First-principles data

Crystal & System & Functional & Remark & Aluminum 2p3/2 core-electron binding energy shift (ΔCEBE) from the same level in the substrate [eV] & Initial-state Al 2p3/2 chemical shift referenced to the substrate signal [eV] & Final-state contribution to the Al 2p3/2 core-level shift relative to the substrate peak [eV] \\
\hline
bare α-Al2O3(0001) & surface Al atom (bonded to 3 O, and to Cl of the adsorbate; 0.7 Å above the adsorbate-free surface's top heavy atom) beside intact adsorbed MoOCl4, coverage 0.73 per nm² & r²SCAN ΔSCF on r²SCAN+rVV10 geometries & its lab check passed, but had no case like this; partly dissociated, with a bond stretched by over 18%; a bond of the surface opens & 0.58 & 0.43 & 0.15 \\